ZnAgHf [P4/nmm] by DFT (PBEsol) => minimum optical phonon frequency ω_min at the Γ point (imaginary modes negative) 73.71 cm^-1, ρ_ph(300 K) in the ab plane 23.48 micro-ohm cm, c-axis electron-phonon resistivity at 300 K 24.31 micro-ohm cm, total EPC strength λ 0.419, electron mean free path λ (300 K) 6.049 nm
CaPdAlSi2 [I-4m2], +2.4% biaxial strain in the (100) plane by hybrid DFT (HSE06) => mean density of states in a window of roughly ±0.2 eV centred on E_F 0.175 states/eV per atom, energy difference ΔE with respect to the unstrained lattice 13.53 meV per atom, ⟨σ_∥⟩ (tension positive) 4.782 GPa
Mg₄K₂Cs₂SbAs₃ [I4mm], biaxially strained by -1.5% in the (001) plane by PET-OMAD-S (machine-learned potential) (remark: without LO-TO splitting) => highest optical phonon frequency at Γ 310 cm^-1
PtNbSi [P6₃mc] by SCAN+rVV10 => calculated band-gap energy 0.0 eV
Cu₅Be₃S₆Se₂ [P3m1] by DFT (r2SCAN) => ρ 4.286 g/cm3, average nearest-neighbor distance 2.191 Å, lattice parameter along the a axis 3.571 Å, cell length c 24.39 Å, average Cu-site bond length (4 nearest neighbors) 2.256 Å
CdAg₂GeTe₄ [I4̄2m] by DFT-LDA => atomic volume 31 Å³/atom
hafnium trisulphide (HfS₃) [P2₁/m], [100] axis strained uniaxially by +1% by HSE06+D3 (remark: without LO-TO splitting) => highest optical phonon frequency at Γ 554 cm^-1 [measured: unstrained HfS3 (ZrSe3 type, P21/m): highest zone-centre phonon 525 cm⁻¹ (Bu mode, S-S pair stretch, infrared transmission)]
cadmium orthosilicate (Cd₂SiO₄) [C2/m] by r2SCANh => calculated lowest direct bandgap 2.384 eV